First-principles data

alpha-alumina [R-3c], Ge incorporated on the Al sublattice neighboring an O-site vacancy, charge -2, spin 1/2, about C1 symmetry, nucleus: Al with 5 O at 1.84 to 2.03 Å, 2.68 Å from the atom with the most spin / DD-PBE0 on HSE06 geometries / quadrupole coupling eQVzz/h of ²⁷Al: -4.86 MHz / net spin on the atom (in its Voronoi cell): 0.056 electrons